crystal & space group & method & crystal density [g cm⁻³] & decomposition energy (negative if stable) [meV atom⁻¹] & cohesion energy [eV atom⁻¹] & DOS at EF [per eV per atom] \\
\hline
BeHg₂Cu₅Ge₂Te₁₀ & C2 & r2SCAN & 6.46 & 19 & 2.89 & 0.26 \\